Pb4 S3 Se2 Sn1 (space group I4/mmm, tetragonal); r2SCAN; calculated band gap 0.36 eV
Ge1 Si4 Sn1 (space group P-3m1, trigonal); HSE06 (remark: doubtful: it includes the strain energy of another functional's geometry); formation energy 0.11 eV per atom
Al2 Hg2 Y1 (space group I4/mmm, tetragonal); PBEsol; calculated band gap 0.00 eV
In1 N2 Pb1 Ti4 (space group P-6m2, hexagonal), lattice parameters set to Ti4InGeN2 values; r2SCAN+rVV10; density of states within about 0.2 eV of the Fermi level 0.635 states/eV per atom
Hf2 Mn3 Ta1 (space group R-3m, rhombohedral); HSE03 (remark: doubtful); volume 18.4 Å³ per atom
O2 Se1 (space group Pmc21, orthorhombic), ε_biax = +1.5% in the (100) plane, all other strains zero; r2SCAN+D4; onset of strong absorption (10 per μm) 4.602 eV; reflectance at 589 nm 11.90 %; refractive index at 589 nm 2.053; extinction coefficient at 589 nm 0.000; refractive index at 193 nm 2.130; extinction coefficient at 193 nm 1.246 [experimental value: unstrained O2 Se1 (P42/mbc): refractive index = 1.76 (at 589 nm)]
YFe2CoC (space group P4/mmm); SevenNet-l3i5 (machine-learned potential) (remark: doubtful: the cell is unstable against strain in DFT); bulk modulus 233 GPa
Cd1 S5 Sr4 (space group I4/m, tetragonal); PET-MAD-S 1.6 (machine-learned potential); bulk modulus 55 GPa
Mo2 Ru1 (space group P-3m1, trigonal); vdW-DF (remark: doubtful: it includes the strain energy of another functional's geometry); formation energy 0.19 eV per atom
Fe2CoPd (space group I4/mmm); PBEsol+DMFT; calculated band gap 0.00 eV
Ag1 S1 Sb1 Se1 (space group R3m, rhombohedral); PBEsol; volume 21.5 Å³ per atom
NbIr (space group P4/mmm), +2% uniaxial strain along [001], other dimensions held; HSEsol; calculated band gap 0.00 eV [experimental value: unstrained NbIr (phase not stated): band gap = 0 eV (a metal, no gap)]
C10H22MnN4O16P4 (space group P-1, triclinic), under 2.5 GPa pressure; r2SCAN+rVV10+SOC (remark: doubtful); mean electron effective mass 6.67 electron masses
Hf1 Se1 Te3 V1 (space group Pm, monoclinic); r2SCAN (remark: doubtful: it includes the strain energy of another functional's geometry); formation energy -0.82 eV per atom
Ir3 Si2 (space group P-3m1, trigonal), under biaxial strain of +2% in the (0001) plane; LDA (VWN); density of states within about 0.2 eV of the Fermi level 0.209 states/eV per atom
Ba3 Ni4 O8 Sr1 (space group Imm2, orthorhombic), uniaxial strain ε = +1% along [001]; rigid-ion Morse (force field) (remark: doubtful: it relaxed to a cell whose proportions differ from the given one's by over 8%); energy relative to the unstrained cell 0.348 meV/atom; uniaxial stress, positive in tension 0.665 GPa
AuSn2Sb3 (space group Cc); PET-OMat-S (machine-learned potential); volume 35.2 Å³ per atom
Ca1 Cl6 Sb1 Tl1 (space group P312, trigonal); B3PW91; calculated smallest direct gap 4.559 eV
Ge1 O6 Sr2 V1 (space group Fm-3m, cubic), strained +2.25% in shear between [001] and [110]; MVS; density of states within about 0.2 eV of the Fermi level 0.422 states/eV per atom; spin polarisation near the Fermi level 100 %; largest spin moment on one atom 1.027 μB
C5H3ClN2O2 (space group P1), at 8 GPa; rVV10; lowest optical phonon at the zone centre (negative if imaginary) 93.96 cm⁻¹
As1 P3 Si2 Zn2 (space group C2, monoclinic); M05; calculated band gap 2.85 eV
C4H10N2O4 (space group P212121, orthorhombic), ε_biax = -1.5% in the (001) plane, all other strains zero; r2SCAN+D3(BJ)-ATM; hole mass (harmonic mean over directions) 3.892 m_e; energy relative to the unstrained cell 0.800 meV/atom; mean in-plane stress, positive in tension -1.148 GPa
Bi1 I6 In1 Rb2 (space group R3, rhombohedral); LDA (remark: doubtful: it includes the strain energy of another functional's geometry); formation energy -1.13 eV per atom
CoAuInSb (space group Pmn21); PBEsol+DMFT; calculated band gap 0.00 eV
Ce1 In1 O1 Se2 (space group P4/nmm, tetragonal); TM; density of states within about 0.2 eV of the Fermi level 1.020 states/eV per atom; spin polarisation near the Fermi level 83.69 %; largest spin moment on one atom 0.567 μB
CsCl3 (space group R-3m); DD-r2SCANH; calculated band gap 6.29 eV
Cu2 Pt1 Sc2 (space group I4/mmm, tetragonal); SOGGA; density of states within about 0.2 eV of the Fermi level 0.387 states/eV per atom
At1 Ba2 Na1 O6 (space group Fm-3m, cubic); PBEsol (remark: doubtful); static dielectric constant 18.7
B6 Co21 Ga2 (space group Fm-3m, cubic), under 2 GPa pressure; r2SCAN; volume 9.6 Å³ per atom
Co3 Nb2 (space group I4/mmm, tetragonal); PBEsol; density of states within about 0.2 eV of the Fermi level 0.891 states/eV per atom
Ni9GeSb2 (space group P4/mmm); LDA (remark: doubtful: it includes the strain energy of another functional's geometry); formation energy -0.23 eV per atom
TeAsBr (space group P21/m); HSE06+D3; calculated smallest direct gap 1.139 eV; shear modulus (Hill average) 8.64 GPa; Young's modulus (Hill average) 22.08 GPa; energy relative to the C2/m structure 4.20 meV/atom; Poisson's ratio (Hill average) 0.278